Simulation summary

DFT (r2SCAN) run on Ti6IrN (P-1) finished: volume = 15 Å³ per atom
DFT (r2SCAN) run on YAg6In6 (Immm) finished: volume = 21 Å³ per atom
r2SCAN+U+rVV10 run on Rb2MoBr2F4 (I4/mmm) finished: volume = 25 Å³ per atom
DFT (r2SCAN) run on Al2GeSe4 (Cccm) finished: volume = 24 Å³ per atom